Task: estimate the DFT-PBEsol result for Pca2₁ HfO2 with Al on 6.25% and Ta on 6.25% of the cation sites (in-plane lattice fixed to the polar phase's (001) plane at +2% biaxial strain, most stable orientation of this phase, one Hf28Al2Ta2O64 special quasirandom structure) (remark: not checked against measurements).
Answer: energy difference with respect to the film in the monoclinic phase 74.8 meV per formula unit